Calculated properties

1. ordered W0.5Mo0.5STe [Pm, #6]: DFT-LDA harmonic mean of the directional hole effective masses 0.858 m₀
2. Ag4Sn2Se5 [C2/m, #12]: r2SCAN meta-GGA lattice parameter along the a axis 7.260 Å, cell length b 4.192 Å, c-axis lattice parameter 18.43 Å
3. ScRu2RhGa4 [R-3m, #166], Ge_Ga defect (next to 6 Ga, 3 Rh, 4 Ru and 1 Sc), 1 in every 16 substituted: HSE06 hybrid DFT (remark: doubtful: it includes the strain energy of another functional's geometry) substitutional energy 0.43 eV
4. Mg2PdNi [P4/mmm, #123], Co_Ni defect, doped with 25% cobalt: DFT (PBEsol) lattice parameter along the a axis 4.282 Å, c-axis lattice parameter 3.177 Å, average nearest-neighbor distance at the 12-coordinate dopant site 2.781 Å, relative change in volume per atom -0.396 %
5. SrHI (strontium hydride iodide) [P4/nmm, #129], Br_I defect, doped with 25% bromine: HSE03+SOC theoretical largest E_g near the Fermi energy 4.120 eV, theoretical E_LUMO − E_HOMO 4.120 eV
6. (0 1 0)-oriented ordered Cd0.5Zn0.5O surface [Cmc2_1, #36], t_film = 19.0 Å: r2SCAN+SOC theoretical bandgap 0.23 eV
7. rock-salt HfN [Fm-3m], Mn substituting for Hf, 12.5% Mn: HSE06 hybrid DFT N(E) within ~0.4 eV of E_F 0.228 states/eV per atom, electron spin polarization in an energy window around E_F -9.07 %, total magnetic moment per cell 4.312 μB, maximum site-projected spin moment 4.251 μB
8. (1 0 1)-oriented LuPb2 surface [I4/mmm, #139], t_film = 3.6 Å: DFT (PBEsol) E_surf 0.73 J/m2
9. NbWTe4 [Cm, #8], freestanding sheet, 1 layer thick: DFT-LDA theoretical bandgap 0.00 eV
10. Nb3V2CN4 [P3m1, #156], Ta_Nb defect (site 1 of 3), 1 in every 12 substituted: HSE06 hybrid DFT N(E) within ~0.4 eV of E_F 0.279 states/eV per atom
11. ordered Ge0.875Si0.125 [Pm, #6]: HSE06 hybrid DFT theoretical largest E_g near the Fermi energy 0.526 eV, theoretical E_LUMO − E_HOMO 0.526 eV
12. MnCoSe2 [P-4m2, #115]: rVV10 (remark: doubtful) lowest optical phonon frequency at Γ (imaginary shown as negative) 106.2 1/cm
13. (1 0 1)-oriented CuAl5 surface [P4/mmm, #123], t_film = 8.2 Å: vdW-DF3-opt2 work function 4.03 eV
14. ordered Zr0.2Ti0.8Fe [P4/mmm, #123], neutral Ti_Zr defect, vs. pure elements, 40 atoms/cell: r2SCAN+rVV10 ΔE_f -0.64 eV
15. NiAs-type BaO [P63/mmc], Lu substituting for Ba, 1 in 18: DFT (PBEsol) (remark: doubtful) substitutional energy -0.49 eV
16. SrNiSi3 [I4mm, #107]: DFT-LDA (remark: doubtful: it includes the strain energy of another functional's geometry) formation energy per atom -0.55 eV/atom